DFT results

DD-PBE0 on HSE06 geometries gives Au on Si's site in β-Si3N4 in P63/m (charge +1, spin 1, about C1 symmetry, nucleus: N with 2 Si at 1.74 to 1.75 Å and 1 Au at 2.04 Å, 2.98 Å from the atom with the most spin) a ¹⁴N Fermi contact hyperfine constant of 5.34 MHz, an axial part b of the ¹⁴N hyperfine interaction (A∥ = a_iso + 2b) of 4.11 MHz, a quadrupolar coupling constant C_Q for nitrogen-14 of 4.89 MHz and a net unpaired spin inside the atomic Voronoi polyhedron of 0.142 electrons.